Computed values

Zr2Rh5Si (space group Pbam, orthorhombic) by r²SCAN -> Drude plasma energy ħΩ_p 2.69 eV, Fermi velocity vF (rms) 3.09 ×10⁵ m/s, ρλ 22.4 ×10⁻¹⁶ Ω m², smallest intraband plasma frequency 2.16 eV, maximum plasma frequency 3.29 eV, ρ0λ along the best axis 14.7 ×10⁻¹⁶ Ω m²
Sc3Cu3Ga8 (space group Immm) by r²SCAN -> Drude plasma energy ħΩ_p 2.89 eV, Fermi velocity vF (rms) 3.75 ×10⁵ m/s, ρλ 25.2 ×10⁻¹⁶ Ω m², smallest intraband plasma frequency 2.67 eV, maximum plasma frequency 3.07 eV, ρ0λ along the best axis 20.5 ×10⁻¹⁶ Ω m²